Computed values

LDA gives Ta2Cr3NbC6 in Pmmm (remark: doubtful: it includes the strain energy of another functional's geometry) an E_mix (ref. Ta5NbC6 and Cr5NbC6, both Pmmm) of 87.94 meV per atom.